Compound & Space group & System & Method & Remark & Result \\
\hline
the reaction Ru(PhEt)* + O* → Ru* + cyclo[C(CH2CH3)(O)CHCHCHCHCH]* on Ru(0001) & - & PhEt: ethylbenzene & RPBE//rev-vdW-DF2 & only an estimate, as no saddle converged & transition-state energy relative to the separately adsorbed reactants 2.64 eV \\
hydroxylated (101) surface of α-cristobalite SiO2, 4.9 OH nm⁻², all single silanols & - & reaction O-WCl4* + AlHMe2 → O-WHCl3* + AlMe2Cl (ligand swap with a co-reactant; following O-H* + WCl5 → O-WCl4* + HCl; the grafted W is bonded to one O and one OH of the surface), 1.63 nm² cell & RPBE//r2SCAN+rVV10 & not checked against measurements & adsorption energy of the reactant before it reacts (negative values mean binding) -1.30 eV; reaction energy from separated reactants to separated products -1.20 eV; E(separated products, best site found) − E(separated reactants) -0.86 eV; energy of reaction from isolated reactants to adsorbed products, before any product desorbs -1.23 eV; desorption energy E_des (gaseous product) 0.03 eV \\
CCHCHO* → CCHCO* + H* on Co(0001) & - & - & rev-vdW-DF2 & this method missed its lab check & intrinsic activation energy of the surface step, from the adsorbed reactant 0.48 eV \\
Mo(NH2)Cp2 adsorbed on Mo/N-terminated β-Mo2N(001) & - & - & rev-vdW-DF2 & - & shortest adsorbate-to-substrate Mo–N bond distance 2.14 angstrom; shortest bond from adsorbate Mo to surface Mo 2.63 angstrom; shortest adsorbate-to-substrate C–Mo bond distance 2.25 angstrom; shortest adsorbate-to-substrate H–Mo bond distance 2.05 angstrom; shortest adsorbate-to-substrate N–Mo bond distance 2.14 angstrom; length of the longest Mo-C bond within the adsorbed species 2.43 angstrom \\
amorphous Si3N4 with NH2 and NH surface densities of 4.3 and 4.3 nm⁻² & - & etch step (*N)3Si(NH2) + H2O(g) → (*N)3Si(OH) + NH3(g) (H2O replacing NH2), at the Si that starts bonded to N at 1.72, N at 1.75, N at 1.77 and N at 1.77 Å, whose 1.72 Å bond breaks, 1.16 nm² cell & r2SCAN+rVV10 & this method missed its lab check on barriers; its edge-sharing tetrahedra may be unusually reactive; one patch of a glass that a learned potential made; one site of one small amorphous model; the surface is metastable, as it has a lower form & ΔE‡ relative to the adsorbed reactants 1.58 eV; relative TS energy (separated reactants = 0) 0.84 eV; reverse barrier height measured from the adsorbed product state 1.65 eV \\
amorphous InGaZnO4 & - & 13 O atoms (those within 4 Å of the defect) at an O vacancy holding one H (charge +1; as H on metal; the missing O was bonded to 1 In, 1 Ga and 2 Zn; nearest metals Zn at 2.1 Å, Ga at 2.1 Å, In at 2.1 Å, Zn at 2.3 Å and Zn at 3.3 Å) & r2SCAN meta-GGA & not checked against measurements; a learned potential made the glass; without the cell's charged background, about 0.2 eV higher per unit of positive charge & initial-state contribution to the mean oxygen 1s binding-energy shift from the same atoms in the absence of the defect 0.08 eV \\
clean W(110) surface & - & inhibitor layer of 1,3-diisopropylimidazol-2-ylidene (bound by IiPr → C9H15N2* + ½ H2), 1.48 nm² cell & rev-vdW-DF2//r2SCAN+rVV10 & r2SCAN+rVV10 missed its lab check on layers' densities and losses & reaction energy per added molecule from 0 to 0.7 per nm² -3.42 eV; reaction energy per added molecule from 0.7 to 1.3 per nm² -3.25 eV; reaction energy per added molecule from 1.3 to 2 per nm² -1.37 eV \\
the aqueous equilibrium [Ni(OH)3(H2O)3]⁻ ⇌ [Ni(OH)4]²⁻ + 2 H2O + H⁺ & - & - & LC-ωPBE-D3(BJ)/SMD//B3LYP-D4 with no outer waters and a literature proton hydration energy & the same calculation in ωB97M-V/SMD missed its lab check; the method's mean absolute error on like measurements is 4.1 log units & −log K_a at 25 °C 13.9 \\
thermal ALD of RhAl on Al/Rh-terminated RhAl(110) from [RhCl(CO)2]2, then Al(N(CH3)2)3, then H2 & - & doses: 10 Pa for 2 s then 100 Pa for 10 s then 100 Pa for 10 s, with 5 s purges & a mean-field microkinetic model on rev-vdW-DF2 (worse than guessing on published processes) & this model missed its lab check; growth from the precursor alone may be false; the model has no sink for the precursor's carbon, so any that stays limits growth; the film may be impure & low-temperature edge of the ALD window for temperatures scanned from 50 to 400 °C 250 °C \\
an O vacancy in amorphous In-Ga-Zn oxide (In:Ga:Zn = 1:1:2) & - & 162-atom sample no. 8 & DD-PBE0 + transition-state theory with r2SCAN prefactors & a learned potential made the glass; not checked against measurements; corrected for the glass's own relaxation & diffusion activation energy of the defect (charge state +2, 100–400 °C) 1.07 eV; log10 of the diffusion prefactor in cm²/s (charge +2, 100 to 400 °C) -1.9 \\
Ta3N5 & Cmcm & P on N's site, on the 8f site with 4 Ta neighbours at a mean 2.12 Å & r2SCAN with HSE06 band edges & a charge may not be stable & ε(+4/0) − E_v 1.77 eV; E_c − ε(+4/0) 0.50 eV \\
an isolated pair of neutral Ge and Xe atoms & - & lowest electronic state found, spin-unrestricted & scalar-relativistic r2SCAN & - & S² expectation value at an internuclear distance of 1.3 Å 2.01; S² expectation value at an internuclear distance of 1.4 Å 2.01; S² expectation value at an internuclear distance of 1.5 Å 2.01; S² expectation value at an internuclear distance of 1.6 Å 2.01; S² expectation value at an internuclear distance of 1.8 Å 2.01; S² expectation value at an internuclear distance of 2 Å 2.01 \\